Within hybrid DFT (HSE06), the BaMgCu2 (10-10) surface [P6_3/mmc] (d_slab = 7.8 Å) (remark: doubtful) is found to have a density of electronic states g(E) within roughly 0.2 eV on either side of the Fermi level of 0.408 states/eV per atom.
Within HSEsol, LaPd5Al2 [I4/mmm] is found to have a density of electronic states g(E) within roughly 0.2 eV on either side of the Fermi level of 0.241 states/eV per atom.
ZrCd3 [Pm-3m] was studied in DFT (PBEsol), where its density of electronic states g(E) within roughly 0.2 eV on either side of the Fermi level equals 0.801 states/eV per atom and its mean magnitude of the group velocity on the Fermi surface equals 3.911 10⁵ m/s.
LaAgPb [P6_3mc] was studied in DFT (LDA), where its density of electronic states g(E) within roughly 0.2 eV on either side of the Fermi level equals 0.208 states/eV per atom.
HfTi2C2N [I4mm] was studied in r2SCAN+SOC, where its density of electronic states g(E) within roughly 0.2 eV on either side of the Fermi level equals 0.244 states/eV per atom.
Within DFT (r2SCAN), the (100) surface of RhPt2Zn [I4/mmm] (7.7 Å film) is found to have a density of electronic states g(E) within roughly 0.2 eV on either side of the Fermi level of 0.837 states/eV per atom, a spin polarisation in the vicinity of the Fermi level of 6.76 % and a highest spin magnetic moment among all atomic sites of 0.448 μ_B.
NbPdZn2 [P4/mmm] was studied in DFT (PBEsol), where its density of electronic states g(E) within roughly 0.2 eV on either side of the Fermi level equals 0.428 states/eV per atom, its mean magnitude of the group velocity on the Fermi surface equals 5.227 10⁵ m/s, its polycrystalline shear modulus in the Voigt-Reuss-Hill approximation equals 39.75 GPa, its Hill-averaged Young's modulus equals 110.1 GPa, its C11 equals 229.9 GPa and its C12 equals 111.7 GPa.
LaSc2Ga4 [Immm] was studied in hybrid DFT (HSE06), where its density of electronic states g(E) within roughly 0.2 eV on either side of the Fermi level equals 0.415 states/eV per atom.